short-circuited NbN(111)/wz-Al0.86B0.14N(0001)/NbN(111) heterostructure with each electrode terminated by its N plane, 8-cation-plane film, zigzag-chain ordered alloy, rock-salt NbN electrodes strained in-plane to match the film, single domain, plane 1 at the interface that P points away from / r2SCAN+rVV10 (remark: not checked against measurements; an electrode reconstructed; an interface reacted) / average cation charge from Bader analysis in cation layer 1: 2.37 e / average cation charge from Bader analysis in cation layer 2: 2.37 e / average cation charge from Bader analysis in cation layer 3: 2.36 e / average cation charge from Bader analysis in cation layer 4: 2.36 e / average cation charge from Bader analysis in cation layer 5: 2.36 e / average cation charge from Bader analysis in cation layer 6: 2.37 e